First-principles data

Within PBE0-D3(BJ), gaseous [Ca(NMe2)2]2 is found to have a shortest centre–ligand Ca–N bond length of 2.173 angstrom, a maximum centre–ligand Ca–N bond distance of 2.506 angstrom, a partial charge on the central Ca from IAO population analysis of 1.79 e, a QTAIM atomic charge q(Ca) at the central atom of 1.55 e and a through-space distance between the two central atoms of 2.981 angstrom.